{"compound": "Ag2SiS3", "space_group": "Cmc21", "method": "DFT-LDA", "conduction-band effective mass [mₑ]": 0.19}
{"compound": "CaC2-type BaO2", "system": "+1.5% uniaxial strain along [001]", "method": "r²SCAN", "lowest q = 0 optical phonon frequency ν_opt (minus sign if imaginary) [cm⁻¹]": 157.3, "average ε∞": 3.330, "orientationally averaged refractive index in the long-wavelength limit": 1.825, "optical birefringence (extraordinary minus ordinary)": 0.046, "expt.": "unstrained BaO2 (I4/mmm): refractive index 1.775 (at 589 nm, middle principal value)"}
{"compound": "WRuAg2", "space_group": "Amm2", "method": "GGA-PBEsol", "remark": "without LO-TO splitting", "highest phonon wavenumber at q = 0 (without LO–TO splitting) [cm⁻¹]": 227}
{"compound": "As", "space_group": "P-3m1", "method": "r²SCAN+D3(BJ)", "average DOS within approximately ±0.4 eV of the Fermi level [states/eV per atom]": 0.120, "maximum phonon frequency at Γ (simulation cell) [cm⁻¹]": 306.7}
{"compound": "Ti2CSn", "space_group": "R-3m", "method": "GGA-PBEsol", "atomic volume [A^3/atom]": 14.7}
{"compound": "Y4O", "space_group": "Pm-3m", "method": "r²SCAN+D3(BJ)", "atomic volume [A^3/atom]": 24.1}
{"compound": "CdHg3SeS2Te", "space_group": "Cm", "method": "HSE12+SOC", "directionally averaged hole effective mass (harmonic mean) [mₑ]": 0.119, "E_mix (ref. CdHg3Se3Te and CdHg3S3Te, both R3m) [meV per atom]": 2.674}
{"compound": "SnSiC", "space_group": "Imm2", "method": "r²SCAN+D3(BJ)", "ΔHf [eV per atom]": 0.56}
{"compound": "alpha-cristobalite SiO2", "space_group": "P41212", "system": "+2% biaxial strain in the (100) plane", "method": "GGA-PBEsol", "lowest q = 0 optical phonon frequency ν_opt (minus sign if imaginary) [cm⁻¹]": 10.83}
{"compound": "SrPtP", "space_group": "P63/mmc", "method": "PET-OMAD-S (machine-learned potential)", "ΔHf [eV per atom]": -1.13}
{"compound": "Na2PbBr4", "space_group": "Cmmm", "method": "MS1", "theoretical band gap Eg [eV]": 3.64}
{"compound": "LiAgGa2Te4", "space_group": "I-42m", "method": "r²SCAN", "directionally averaged hole effective mass (harmonic mean) [mₑ]": 0.291}